First-principles data

crystal & method & remark & zero-point correction to the barrier to pass through the sheet from where it lands [eV] \\
\hline
one S atom on free-standing graphene with a single C vacancy whose 3 rim atoms are replaced by N & r²SCAN+rVV10 & bonds of the sheet break open; the atom probably desorbs more easily than it passes & -0.01 \\